First-principles data

Crystal & Space group & Case & Functional & Remark & Average electron effective mass [m_0] & experiment \\
\hline
TiO2 & P3121, No. 152 & under uniaxial strain of -0.5% in the [11-20] direction & PBE+U & - & 1.44 & unstrained TiO2 (anatase, I41/amd): electron mass = 1 m_e (smallest effective mass, slightly oxygen-deficient) \\
alpha-cristobalite-like CO2 & - & - & SCAN & - & 0.90 & - \\
Y2TaNbO8 & C2, No. 5 & -2.4% equibiaxial strain in (010) & DFT (PBEsol) & doubtful & 2.41 & - \\
HfGeSi2O8 & Pm, No. 6 & - & DFT (PBE) & - & 0.56 & - \\
Zn3SeTe2 & P3m1, No. 156 & - & r2SCAN meta-GGA & - & 0.14 & - \\
hexagonal WO3 & P6/mmm, No. 191 & - & RPBE & - & 0.25 & WO3 (P21/c): electron mass = 0.9 m_e (298 K, approximate value) \\
ordered Hf0.75Ti0.25O2 & I-42m, No. 121 & under uniaxial strain of +2.4% in the [110] direction & DFT (PBE) & doubtful & 2.73 & - \\
ordered AlSe0.5S0.5 & P-6m2, No. 187 & - & revPBE+D3(BJ) & - & 0.83 & - \\
GaAl2PAs2 & I-4m2 & - & r2SCAN meta-GGA & - & 0.34 & - \\
ordered Hf0.75Zr0.25O2 & P1, No. 1 & -1.5% equibiaxial strain in (001) & SCAN & doubtful & 1.64 & - \\
ordered Na0.25Li0.75H & Pmmm, No. 47 & +0.75% equibiaxial strain in (100) & DFT (PBEsol) & - & 0.36 & - \\
BaSrHf2O6 & P4/mmm, No. 123 & uniaxial ε_[001] = +2.4%, ε⊥ = 0 & rev-vdW-DF2 & - & 0.47 & - \\